Simulation summary

Crystal & Space group & Case & Method & Result \\
\hline
orthorhombic Y$_{2}$Rh$_{2}$In & Immm & - & r²SCAN & formation energy -0.86 eV/atom \\
trigonal CoPdNi$_{4}$ & P3m1 & (11$\bar{2}$0) surface plane, t$_{film}$ = 7.6 Å & r²SCAN & mean density of states in a window of roughly ±0.2 eV centred on E$_{F}$ 1.005 states/eV per atom; spin polarization ratio near the Fermi energy -70.34 %; highest spin moment of any atom 2.051 Bohr magnetons \\
tetragonal CaCuAs & I4$_{1}$md & (110) surface plane, t$_{film}$ = 5.8 Å & HSE & CBM depth below vacuum 3.19 eV \\
monoclinic Sc$_{5}$Fe & C2/m & (110) surface plane, t$_{film}$ = 12.2 Å & r²SCAN & WF 2.82 eV \\